hydroxylated α-Al2O3(0001), with 15.3 bridging OH per nm², band of the Mo-F stretch of F bonded to Mo (mixed with the bend of OH bonded to two Al; the lower in wavenumber of 2 such; one mode per cell) at the reacting site after the step O-H* + MoF6 → O-MoF5* + HF, 1.4 nm² cell; rev-vdW-DF2 (remark: not checked against measurements; the product may have lower forms; less sure, as it couples to atoms that were held); infrared intensity (per cell, field normal to the surface): 15 km/mol